| crystal | space group | functional | result |
|---|---|---|---|
| SnMg3Te4 | P2/c | r2SCAN+rVV10 | hole mass 7° off [10−1] 0.36 m₀; hole mass 7° off [101] 0.41 m₀; hole effective mass along [010] 0.78 m₀ |
| TlSe-type GaInSe2 | - | r2SCAN+rVV10 | Se 4p orbital occupancy per atom 4.5; centroid of the occupied Se 4p PDOS (E_F = 0) -3.06 eV |